Simulation summary

Calculations on tetragonal AgAl<sub>3</sub>As<sub>2</sub>Te<sub>2</sub> (P-4m2) with PBEsol, with HSE06's band energies yield a size of the Seebeck coefficient with 10¹⁸ holes per cm³, by that model of 530 μV/K and a holes' density-of-states mass on HSE06's bands of 1.22 mₑ.